hexagonal ordered MoS0.5Se1.5 in P-6m2, neutral Se monovacancy (site 2 of 3), cell size N_atoms = 36
functional: r²SCAN+D3(BJ)
average nearest-neighbor outward relaxation at the defect site: -0.032 angstrom
largest host-atom relaxation distance: 0.050 angstrom

orthorhombic CoPtSi2 in Pmn2_1, neutral Co antisite on the Si site (site 1 of 2), cell size N_atoms = 32
functional: DFT (PBEsol)
average nearest-neighbor outward relaxation at the defect site: 0.012 angstrom
largest host-atom relaxation distance: 0.146 angstrom

GaAlN2 in P3m1, neutral Ga vacancy (site 1 of 2), 32-atom cell
functional: DFT (PBE)
average nearest-neighbor outward relaxation at the defect site: 0.186 angstrom
largest host-atom relaxation distance: 0.217 angstrom

orthorhombic Mg2ZnO3 in Immm, neutral Zn monovacancy, cell size N_atoms = 30
functional: DFT (PBE)
average nearest-neighbor outward relaxation at the defect site: 0.118 angstrom
largest host-atom relaxation distance: 0.155 angstrom